DFT results

crystal	symmetry	case	observed	method	remark	surface energy [J/m2]
silver hydrogen difluoride (11-20)	R-3m, rhombohedral	7.4 Å thick film	-	PBE	doubtful: it includes the strain energy of another functional's geometry	0.15
anatase-type ZrO2	I41/amd	(001) surface, 10.7 Å film	ZrO2 (amorphous): mean surface energy 0.5 J/m² (surface in air, drop solution calorimetry)	PET-OMAD-S (machine-learned potential)	-	1.21
beta-gallium sesquioxide (110)	-	12.0 Å thick film	-	PBEsol	doubtful: it includes the strain energy of another functional's geometry	1.73
titanium(II) oxide (10-11)	P-62m, hexagonal	9.5 Å thick film	-	MACE-MPA-0 (machine-learned potential)	-	1.14
intermetallic Ti$_3$GaAl$_2$ (001)	P2/m, monoclinic	20.8 Å thick film	-	PBE	-	1.72
BaClBr (100)	P4/nmm, tetragonal	12.3 Å thick film	-	PET-OMAD-S (machine-learned potential)	-	0.24
B11 ZrAg (100)	P4/nmm, tetragonal	5.2 Å thick film	-	MEAM (force field)	-	1.98
lead zinc sulfide (PbZnS$_2$)	Cm, monoclinic	(010) facet, 7.5 Å thick film	-	PET-OMAD-S (machine-learned potential)	doubtful: the cells may differ in a second way, such as a distortion that only some of them made, so their differences needn't come from the stated change	-0.02
bct indium metal (001)	-	13.6 Å thick film	In (I4/mmm): mean surface energy 0.6 J/m²	PET-OMat-S (machine-learned potential)	-	0.35
WGeSi (010)	Cmcm, orthorhombic	12.1 Å thick film	-	r2SCAN	doubtful: it includes the strain energy of another functional's geometry	2.00
TiO2-II	Pbcn	(001) surface, 9.8 Å film	TiO2 (rutile, P42/mnm): mean surface energy 2.2 J/m² (calorimetry)	rigid-ion Morse (force field)	-	1.73
ilmenite-type potassium metaantimonate (11-20)	-	5.4 Å thick film	-	PET-MAD-S 1.6 (machine-learned potential)	-	0.75
hcp scandium (0001)	P6$_3$/mmc, hexagonal	20.3 Å thick film	-	LDA	-	1.45
strontium zinc arsenide (SrZn$_2$As$_2$)	P-3m1, trigonal	(11-20) facet, 8.5 Å thick film	-	CHGNet 0.3.0 (machine-learned potential)	-	0.29
Cs2HfS3	P21/m	(010) surface, 7.7 Å film	-	PET-OMAD-S+D3(BJ) (machine-learned potential)	-	0.45
lanthanum iridium silicide (LaIrSi$_3$)	I4mm, tetragonal	(100) facet, 6.4 Å thick film	-	SevenNet-0 (machine-learned potential)	-	1.06
chalcopyrite CuInS2	I-42d	(110) surface, 3.9 Å film	-	PBEsol	doubtful: it includes the strain energy of another functional's geometry	0.52
dicobalt boride (101)	I4/mcm, tetragonal	6.5 Å thick film	-	PBE	-	2.69
ScGaO3	C2/m	(001) surface, 17.6 Å film	-	PBE	-	1.39
titanium niobium oxide (TiNbO$_4$)	I-4m2, tetragonal	(100) facet, 5.9 Å thick film	-	PBEsol	doubtful	0.81
Al3PAs2	I-4m2	(100) surface, 4.0 Å film	-	revPBE	doubtful: it includes the strain energy of another functional's geometry	0.53
bismuth oxyselenide (100)	I4/mmm, tetragonal	3.9 Å thick film	-	PET-MAD-S 1.6 (machine-learned potential)	-	0.43
LaGeSi (100)	I-4m2, tetragonal	8.6 Å thick film	-	SevenNet-l3i5 (machine-learned potential)	-	0.67
ordered Ga$_{0.5}$Al$_{0.5}$N (11-20)	P3m1, trigonal	4.7 Å thick film	-	MACE-MPA-0+D3(BJ) (machine-learned potential)	-	2.30
intermetallic PdAu (11-20)	P-6m2, hexagonal	5.6 Å thick film	-	EAM (force field)	-	1.40
D019 Zr$_3$Al (0001)	-	7.5 Å thick film	-	r2SCAN	-	1.84
wurtzite ZnTe	P63mc	(10-10) surface, 11.1 Å film	ZnTe (F-43m): surface energy 0.56 J/m² ((110) face, fracture energy, fracture experiments)	PBEsol	-	0.30
C54 TiSi2	Fddd	(001) surface, 4.3 Å film	-	PBE	-	1.80
tantalum niobium oxide (TaNbO$_5$)	P2$_1$/m, monoclinic	(010) facet, 5.7 Å thick film	-	PBEsol	-	0.72
TiSiC$_2$ (11-20)	P3m1, trigonal	6.4 Å thick film	-	PET-OMat-S (machine-learned potential)	-	1.87
Ga2PSb	R-3m	(11-20) surface, 3.7 Å film	-	PBE	-	0.37
Zr2AlN	P63/mmc	(10-10) surface, 14.0 Å film	-	PET-OMAD-S (machine-learned potential)	-	2.17